Calculated properties

Formula; Case; Functional; Remark; Harmonic normal-mode frequency [cm^-1]; Harmonic freq. (deuterated, H → D) [cm^-1]
α-cristobalite SiO2(101) with 4.9 single silanols per nm²; "band of the bend of OH bonded to Hf and Si (mixed with the Hf-O stretch of OH bonded to Hf; the lower in wavenumber of 2 such; one mode per cell) at the reacting site after the step O-Hf(C5H5)(OH)2* + H2O → O-Hf(OH)3* + CpH (earlier: HfCp(NMe2)3 binds at O-H and loses NMe2 as HNMe2, then H2O replaces the grafted group's NMe2 with OH, releasing HNMe2 (twice)), 1.6 nm² cell"; r²SCAN+rVV10; "such values missed their lab check in r2SCAN+rVV10; the product may have lower forms; less sure, as it couples to atoms that were held"; 603; 453